Calculated properties

OH-terminated α-cristobalite SiO2(101) with 4.9 single Si-OH groups per nm², band of the umbrella of CH3 bonded to C (mixed with the C-C stretch of CH2 bonded to C and Ru; 4 modes per cell) at the reacting site after the step O-H* + Ru(EtCp)(dmpd) → O-Ru(dmpd)* + EtCpH (dmpd = 2,4-dimethylpentadienyl), cell area 1.6 nm² / rev-vdW-DF2 (remark: not checked against measurements; the product may have lower forms) / infrared intensity (per cell, field normal to the surface): 0.9 km/mol